Calculated properties

At the rev-vdW-DF2 level, a sheet of NiFe₂Se₃ in #11 (1 layer) shows a net spin moment of 0.00 μB per atom.
At the DFT (PBEsol) level, SnCrO₄(100) in #65 (9.8 Å film) shows a net spin moment of 0.33 μB per atom.